Computed values

| Compound | Space group | measured | Functional | Result |
|---|---|---|---|---|
| Hg2P2Se5S | Cc | - | r2SCAN+rVV10 | D_calc 5.89 g/cm3; E_compound − E_competing phases 3 meV/atom; crystal binding energy relative to isolated atoms 2.72 eV per atom |
| rock-salt LaSe | Fm-3m | cohesive energy = 1062 kJ/mol, or 5.503 eV per atom (extrapolated to 0 K from high temperature, Knudsen effusion mass spectrometry) | DFT-r2SCAN | D_calc 6.36 g/cm3; E_compound − E_competing phases -240 meV/atom; crystal binding energy relative to isolated atoms 5.49 eV per atom; density of states at the Fermi level 0.64 per eV per atom |
| CuFe3O6 | R-3 | - | DFT-r2SCAN | D_calc 5.54 g/cm3; E_compound − E_competing phases 16 meV/atom; crystal binding energy relative to isolated atoms 4.90 eV per atom |
| YNiSn | Pnma | - | DFT-r2SCAN | D_calc 7.28 g/cm3; E_compound − E_competing phases -41 meV/atom; crystal binding energy relative to isolated atoms 4.72 eV per atom; density of states at the Fermi level 0.52 per eV per atom |
| BiMnS2Br | C2/m | - | r2SCAN+rVV10 | D_calc 5.85 g/cm3; E_compound − E_competing phases -16 meV/atom; crystal binding energy relative to isolated atoms 3.58 eV per atom |
| MnPS4 | I-4 | - | DFT-r2SCAN | D_calc 2.59 g/cm3; E_compound − E_competing phases 100 meV/atom; crystal binding energy relative to isolated atoms 3.53 eV per atom |
| IO3Rb | R3m | density = 4.56 g/cm³ | r2SCAN+rVV10 | D_calc 4.80 g/cm3; crystal binding energy relative to isolated atoms 3.23 eV per atom |
| CuS6Ti2Zr | R-3 | - | DFT-r2SCAN | D_calc 3.93 g/cm3; E_compound − E_competing phases 59 meV/atom; crystal binding energy relative to isolated atoms 5.10 eV per atom; density of states at the Fermi level 0.42 per eV per atom |
| Co3H | Immm | - | DFT-r2SCAN | D_calc 8.66 g/cm3; E_compound − E_competing phases 91 meV/atom; crystal binding energy relative to isolated atoms 4.04 eV per atom; density of states at the Fermi level 0.77 per eV per atom |
| CoH2Ni2 | P-3m1 | - | DFT-r2SCAN | D_calc 8.31 g/cm3; E_compound − E_competing phases 90 meV/atom; crystal binding energy relative to isolated atoms 3.67 eV per atom; density of states at the Fermi level 0.86 per eV per atom |
| HgTe3Tl4 | I4/mcm | - | DFT-r2SCAN | D_calc 9.21 g/cm3; E_compound − E_competing phases 45 meV/atom; crystal binding energy relative to isolated atoms 2.22 eV per atom; density of states at the Fermi level 0.265 per eV per atom |
| CCeSi2Zr2 | P4/mmm | - | DFT-PBE | D_calc 5.61 g/cm3; E_compound − E_competing phases 156 meV/atom; crystal binding energy relative to isolated atoms 6.29 eV per atom; density of states at the Fermi level 1.06 per eV per atom |
| K2MgS4Si | I-4 | - | r2SCAN+rVV10 | D_calc 2.15 g/cm3; E_compound − E_competing phases 44 meV/atom; crystal binding energy relative to isolated atoms 3.96 eV per atom |
| PbTe3Tl4 | I4/mcm | density = 9.161 g/cm³ (tetragonal, calculated from measured lattice parameters, X-ray) | DFT-r2SCAN | D_calc 8.75 g/cm3; E_compound − E_competing phases -16 meV/atom; crystal binding energy relative to isolated atoms 2.65 eV per atom |
| Ba3O7Pb2 | I4/mmm | - | DFT-r2SCAN | D_calc 7.68 g/cm3; crystal binding energy relative to isolated atoms 4.72 eV per atom |
| ScHCl2 | Immm | - | r2SCAN+rVV10 | D_calc 2.33 g/cm3; E_compound − E_competing phases 126 meV/atom; crystal binding energy relative to isolated atoms 4.07 eV per atom |